First-principles data

Q: What does HSE06 give for ZrTaC2 in P-3m1?
A: The heat of formation is -0.9 eV/atom.

Task: estimate the r²SCAN result for K2ZrTaS6 in Fm-3m.
Answer: heat of formation -1.3 eV/atom

Task: estimate the RPA@PBEsol result for MnRu2Co in I4/mmm, tetragonal (remark: not the ground state; doubtful: it includes the strain energy of another functional's geometry).
Answer: heat of formation 0.1 eV/atom

Q: What does PBEsol give for YCrPt6 in P4/mmm, tetragonal?
A: The heat of formation is -0.6 eV/atom.

Q: What does AM05 give for ordered Ba0.25Sr0.75S in P4/mmm, tetragonal?
A: The heat of formation is -2.3 eV/atom.

Task: estimate the r²SCAN result for BaHgIn in P63/mmc, hexagonal.
Answer: heat of formation -0.6 eV/atom

Q: What does PBEsol give for CdHfRh4Zn2 in P4/mmm?
A: The heat of formation is -0.6 eV/atom.

Q: What does PBEsol give for Cu5Ga in Cmmm, orthorhombic?
A: The heat of formation is -0.1 eV/atom.

Task: estimate the HSE06 result for TaMo2PtSe8 in P2/m, monoclinic (remark: doubtful: it includes the strain energy of another functional's geometry).
Answer: heat of formation -0.5 eV/atom

Q: What does mBEEF give for Cs4MgAs2 in R-3m?
A: The heat of formation is -0.5 eV/atom.

Task: estimate the HSE06 result for Mg2AgGaSeO3 in Cm.
Answer: heat of formation -1.7 eV/atom

Q: What does SevenNet-l3i5 (machine-learned potential) give for Pb3Ge3S2Se4 in P-3m1, trigonal?
A: The heat of formation is -0.4 eV/atom.

Q: What does N12 give for C2H4N2NiS4 in P21/c (remark: doubtful: it includes the strain energy of another functional's geometry)?
A: The heat of formation is -0.1 eV/atom.

Q: What does r²SCAN give for KLaSn2O6 in P4/mmm, tetragonal?
A: The heat of formation is -2.4 eV/atom.

Task: estimate the r²SCAN result for Ba3La6Fe2Co in P-31m, trigonal.
Answer: heat of formation 0.2 eV/atom

Q: What does LDA give for ordered IrAl0.5Ga0.5 in Fm-3m, cubic?
A: The heat of formation is -0.7 eV/atom.